Calculated properties

formula; space group; functional; remark; mixing enthalpy with respect to P-3m1 CsK2I3 and P-3m1 CsNa2I3 [meV per atom]
CsKNaI3; C2/m; SOGGA; doubtful: it includes the strain energy of another functional's geometry; 10.19